Q: What does PET-OMAD-S (machine-learned potential) give for the (010) surface of NbMo in Cmmm (4.6 Å film)?
A: The specific surface energy is 2.52 J/m2.

Q: What does PBEsol give for a (110)-oriented surface of tetrataenite (NiFe) (film thickness 10.5 Å)?
A: The specific surface energy is 2.75 J/m2.

Task: estimate the PBE result for the (100) ordered Mg₀.₅Zn₀.₅F₂ surface in P4̄2₁m (film thickness 9.5 Å).
Answer: specific surface energy 0.51 J/m2

Task: estimate the MEAM (force field) result for the (10-10) surface of wurtzite AlN in P63mc (10.8 Å film).
Answer: specific surface energy 1.61 J/m2

Task: estimate the PBE result for the (110) surface of Fe2PtPd in Pmmm (8.7 Å film) (remark: doubtful: it includes the strain energy of another functional's geometry).
Answer: specific surface energy 1.70 J/m2

Q: What does MACE-MPA-0 (machine-learned potential) give for the (010) PdNi₃GeSi surface in P2₁/m (film thickness 7.5 Å)?
A: The specific surface energy is 1.71 J/m2.

Task: estimate the r2SCAN result for the (112̄0) NbSiC₂ surface in P6₃mc (film thickness 8.0 Å) (remark: doubtful: it includes the strain energy of another functional's geometry).
Answer: specific surface energy 1.81 J/m2

Task: estimate the revPBE+D3(BJ) result for the (001) cubic sodium selenoantimonate surface in I4̄3m (film thickness 7.4 Å) (remark: doubtful: it includes the strain energy of another functional's geometry).
Answer: specific surface energy 0.54 J/m2

Task: estimate the PBEsol result for the (010) Fe₂Co surface in Fmmm (film thickness 9.9 Å).
Answer: specific surface energy 2.70 J/m2

Task: estimate the PBEsol result for the (110) B2 TiRu surface in Pm3̄m (film thickness 10.9 Å) (remark: doubtful: it includes the strain energy of another functional's geometry).
Answer: specific surface energy 2.87 J/m2

Task: estimate the PBE+D4 result for the (0001) surface of GaAlO3 in R-3 (17.9 Å film) (remark: doubtful: it includes the strain energy of another functional's geometry).
Answer: specific surface energy 1.38 J/m2

Task: estimate the MACE-MPA-0 (machine-learned potential) result for the (0001) surface of corundum-type In2O3 in R-3c (14.6 Å film).
Answer: specific surface energy 1.15 J/m2

Task: estimate the PET-OMat-S (machine-learned potential) result for the (001) B20 manganese monosilicide surface (film thickness 6.7 Å).
Answer: specific surface energy 2.05 J/m2

Task: estimate the PBEsol result for the (110) ordered Sn₀.₅Ge₀.₅Sb surface in I4̄2d (film thickness 8.6 Å).
Answer: specific surface energy 0.38 J/m2

Q: What does PBEsol give for the (11-20) surface of Pb2SeTe in R-3m (6.7 Å film)?
A: The specific surface energy is 0.54 J/m2.

Q: What does PBEsol give for the (101̄0) ordered Sc₀.₅In₀.₅N surface in R3̄m (film thickness 4.7 Å)?
A: The specific surface energy is 2.47 J/m2.

Task: estimate the r2SCAN result for the (010) ZnCd₂Hg₃S₃Te₃ surface in Cm (film thickness 19.5 Å).
Answer: specific surface energy 0.21 J/m2

Q: What does MACE-MPA-0 (machine-learned potential) give for the (100) surface of Co6Pd in C2/m (3.9 Å film)?
A: The specific surface energy is 2.58 J/m2.

Q: What does SCAN give for the (001) surface of KF in Fm-3m (15.9 Å film) (remark: doubtful: it includes the strain energy of another functional's geometry)?
A: The specific surface energy is 0.24 J/m2.

Task: estimate the SevenNet-0 (machine-learned potential) result for the (001) bcc tantalum surface (film thickness 16.4 Å).
Answer: specific surface energy 2.67 J/m2
As measured, Ta (Im-3m) has a mean surface energy of 2.5 J/m² (solid at melting point).

Task: estimate the PET-OMAD-S+D3(BJ) (machine-learned potential) result for the (100) IrSbTe surface in Pca2₁ (film thickness 9.6 Å).
Answer: specific surface energy 1.69 J/m2

Q: What does PBEsol give for the (110) B2 iron monoaluminide surface (film thickness 10.1 Å)?
A: The specific surface energy is 2.28 J/m2.

Q: What does PBEsol give for the (0001) surface of Co3Ru in P63/mmc (6.0 Å film)?
A: The specific surface energy is 2.74 J/m2.

Task: estimate the PBEsol result for the (100) ordered W₀.₅Mo₁.₅N surface in Imm2 (film thickness 4.2 Å) (remark: doubtful: it includes the strain energy of another functional's geometry).
Answer: specific surface energy 2.35 J/m2

Q: What does r2SCAN give for the (101̄0) PdCoO₂ delafossite surface (film thickness 4.1 Å)?
A: The specific surface energy is 2.16 J/m2.

Task: estimate the PBEsol result for a (001)-oriented surface of S phase (MgCuAl₂) (film thickness 10.6 Å).
Answer: specific surface energy 1.59 J/m2

Task: estimate the PBE result for the (101̄0) wurtzite boron phosphide surface (film thickness 5.5 Å).
Answer: specific surface energy 1.42 J/m2

Task: estimate the PBE result for a (001)-oriented surface of galena (lead sulfide) (film thickness 17.7 Å) (remark: doubtful: it includes the strain energy of another functional's geometry).
Answer: specific surface energy 0.16 J/m2

Q: What does PBEsol give for the (100) Ca₂Pd₂Ge surface in Fdd2 (film thickness 9.9 Å)?
A: The specific surface energy is 1.23 J/m2.

Q: What does r2SCAN give for the (010) ordered Ta₀.₅Nb₀.₅P surface in Cm (film thickness 5.0 Å) (remark: doubtful: it includes the strain energy of another functional's geometry)?
A: The specific surface energy is 2.88 J/m2.

Q: What does PBE give for the (100) TiTaSiGe surface in Pmn2₁ (film thickness 5.2 Å)?
A: The specific surface energy is 1.63 J/m2.

Task: estimate the r2SCAN result for the (100) surface of RbAuI3 in C2/m (17.6 Å film).
Answer: specific surface energy 0.13 J/m2